DFT results

Task: estimate the PBEsol result for neutral antisite titanium on the hafnium sublattice in Hf1 N1 Ti1 (C2/m, #12) (36-site supercell, all Δμ = 0 relative to the elemental phases).
Answer: defect formation enthalpy ΔHf 0.01 eV

Q: What does PBEsol give for a neutral Ge vacancy in MgLa2Ge2 (P4/mbm) (30-atom cell, from the pure elements)?
A: The defect formation enthalpy ΔHf is 2.42 eV.

Q: What does SCAN+rVV10 give for a neutral vacant copper site in Cu1 Ir1 Rh1 Si1 (F4̄3m, #216) (32-site supercell, all Δμ = 0 relative to the elemental phases) (remark: doubtful: it includes the strain energy of another functional's geometry)?
A: The defect formation enthalpy ΔHf is 0.20 eV.

Q: What does PET-OMat-S (machine-learned potential) give for neutral antisite gallium on the aluminum sublattice (site 3 of 3) in Al4 As8 Ga3 In1 (C2, #5) (32-site supercell, all Δμ = 0 relative to the elemental phases)?
A: The defect formation enthalpy ΔHf is 0.29 eV.

Task: estimate the PBEsol result for a neutral O vacancy (next to 3 Mg and 3 Ni) in Mg5Ni3O8 (R-3m) (32-atom cell, from the pure elements).
Answer: defect formation enthalpy ΔHf 4.16 eV

Q: What does SOGGA give for a neutral vacant oxygen site in In1 O1 Sr3 (Pmma, #51) (30-site supercell, all Δμ = 0 relative to the elemental phases) (remark: doubtful: it includes the strain energy of another functional's geometry)?
A: The defect formation enthalpy ΔHf is 5.18 eV.

Q: What does MACE-MPA-0+D3(BJ) (machine-learned potential) give for a neutral vacant oxygen site (next to 1 Hf and 2 Ti) in ordered Hf₀.₅Ti₀.₅O₂ (Pnc2, #30) (24-site supercell, all Δμ = 0 relative to the elemental phases)?
A: The defect formation enthalpy ΔHf is 5.79 eV.

Q: What does HSE06 give for a neutral lead interstitial in O8 Pb1 Zr3 (I4̄2m, #121) (24-site supercell, all Δμ = 0 relative to the elemental phases)?
A: The defect formation enthalpy ΔHf is 6.42 eV.

Q: What does BEEF-vdW give for a neutral gallium interstitial in Ag1 Ga3 Ge4 Sr2 (P4̄m2, #115) (30-site supercell, all Δμ = 0 relative to the elemental phases) (remark: doubtful: it includes the strain energy of another functional's geometry)?
A: The defect formation enthalpy ΔHf is 1.91 eV.

Q: What does PBEsol give for a neutral vacant indium site (site 1 of 3) in Ca2 Co1 In8 (P4/mmm, #123) (33-site supercell, all Δμ = 0 relative to the elemental phases) (remark: doubtful)?
A: The defect formation enthalpy ΔHf is 0.92 eV.

Q: What does PBEsol give for a neutral vacant tantalum site in Mo1 Ta1 W2 (Fm3̄m, #225) (32-site supercell, all Δμ = 0 relative to the elemental phases)?
A: The defect formation enthalpy ΔHf is 4.53 eV.

Task: estimate the HSE06 result for a neutral vacant carbon site (next to 4 Hf and 2 Ta) in C3 Hf2 N1 Ta2 (Pmmm, #47) (32-site supercell, all Δμ = 0 relative to the elemental phases) (remark: doubtful: it includes the strain energy of another functional's geometry).
Answer: defect formation enthalpy ΔHf 1.71 eV

Q: What does r²SCAN give for a neutral vacant lanthanum site in Ga3 La2 Pd1 Zn4 (P4̄m2, #115) (30-site supercell, all Δμ = 0 relative to the elemental phases)?
A: The defect formation enthalpy ΔHf is 4.20 eV.

Task: estimate the PBEsol result for neutral antisite carbon on the boron sublattice in B2 C1 Pu1 (R3̄m, #166) (24-site supercell, all Δμ = 0 relative to the elemental phases).
Answer: defect formation enthalpy ΔHf 0.64 eV

Q: What does r²SCAN give for neutral antisite platinum on the germanium sublattice (7-fold site) in Al6 Ge4 Pt1 Y2 (R3̄m, #166) (52-site supercell, all Δμ = 0 relative to the elemental phases)?
A: The defect formation enthalpy ΔHf is -1.18 eV.

Q: What does r2SCAN+rVV10 give for neutral hydrogen at an interstitial site in Pt1 Se3 Te1 Ti1 (P3m1, #156) (24-site supercell, all Δμ = 0 relative to the elemental phases) (remark: doubtful: it includes the strain energy of another functional's geometry)?
A: The defect formation enthalpy ΔHf is 0.88 eV.

Task: estimate the MACE-MPA-0 (machine-learned potential) result for a neutral Al vacancy (site 2 of 5) in GaAl5N5P (Cm) (36-atom cell, from the pure elements).
Answer: defect formation enthalpy ΔHf 2.35 eV

Q: What does PBEsol give for a neutral vacant ruthenium site in Ru2 Sn1 Zr1 (P4/mmm, #123) (32-site supercell, all Δμ = 0 relative to the elemental phases)?
A: The defect formation enthalpy ΔHf is 1.39 eV.

Task: estimate the PBEsol result for neutral antisite magnesium on the bismuth sublattice in Bi1 Mg2 N1 (R3̄m, #166) (28-site supercell, all Δμ = 0 relative to the elemental phases).
Answer: defect formation enthalpy ΔHf 0.36 eV

Task: estimate the PBEsol result for a neutral vacant niobium site in Cl4 Cs2 I2 Nb1 (I4/mmm, #139) (36-site supercell, all Δμ = 0 relative to the elemental phases).
Answer: defect formation enthalpy ΔHf 4.88 eV

Task: estimate the r²SCAN result for a neutral vacant gallium site in Al1 Au2 Ga1 Y1 (P4/nmm, #129) (30-site supercell, all Δμ = 0 relative to the elemental phases).
Answer: defect formation enthalpy ΔHf 1.45 eV

Task: estimate the r²SCAN result for neutral antisite yttrium on the gallium sublattice (site 3 of 3) in ordered YGa₀.₇₅Al₀.₂₅ (Pmm2, #25) (32-site supercell, all Δμ = 0 relative to the elemental phases).
Answer: defect formation enthalpy ΔHf 2.92 eV

Q: What does BEEF-vdW give for neutral antisite arsenic on the indium sublattice in As4 B1 Ga1 In2 (Pmm2, #25) (32-site supercell, all Δμ = 0 relative to the elemental phases) (remark: doubtful: it includes the strain energy of another functional's geometry)?
A: The defect formation enthalpy ΔHf is 1.25 eV.

Q: What does r2SCAN-L give for a neutral aluminum interstitial in Ag1 Al7 (P4/mmm, #123) (32-atom supercell, Al-rich conditions) (remark: doubtful: it includes the strain energy of another functional's geometry)?
A: The defect formation enthalpy ΔHf is 2.43 eV.